Calculated properties

We ran DFT (r2SCAN) on trigonal cesium hafnium fluoride (Cs2HfF6) [P-3m1] (remark: without LO-TO splitting) and found that its maximum zone-center phonon frequency (no LO-TO splitting) is 581 cm-1.